crystal, system, method, remark, result
reaction TaH2(NH2)Cp2* → TaH(NH2)Cp2* + H* on N-terminated ε-TaN(10-11), -, harmonic transition-state theory on rev-vdW-DF2, "this method missed its lab check on barriers; an adsorbate's ring lies on the surface, and has nearly left its metal; an H atom lies under the surface at this top, so a lower path may exist", "log10 of the backward rate constant in s⁻¹ (300 °C, per site at unit coverages) 0.7"
cyclic fragment cyclo[CH2CH2CH2CH2CHCH] adsorbed at the Mo/Si-terminated (110) facet of tetragonal MoSi2, -, rev-vdW-DF2, -, zero-point energy change on adsorption -0.02 eV; net Bader charge on the adsorbate -1.30 e; work function change on adsorption (one adsorbate per 1.25 nm²) -0.49 eV; highest harmonic wavenumber of the adsorbate 2968 cm-1
α-cristobalite SiO2(101) with 4.9 single silanols per nm², "band of the O-H stretch of OH bonded to Si (one mode per cell) at the reacting site before the step Ta-O-H* + HfCl4 → Ta-O-HfCl3* + HCl (earlier: TaCl5 binds at O-H and loses Cl as HCl, then H2O replaces the grafted group's Cl with OH, releasing HCl (four times)), 1.6 nm² cell", rev-vdW-DF2, such values missed their lab check in r2SCAN+rVV10, harmonic wavenumber 3634 cm-1
atomic chlorine (one atom) on free-standing pristine ML 1H-MoS2, -, RPBE-D3(0) on r2SCAN+rVV10 geometries, barely checked against measurements, "binding energy (at its deepest site, against the free atom, positive if bound) 0.86 eV; energy relative to ½ Cl2 (at its deepest site) 0.44 eV"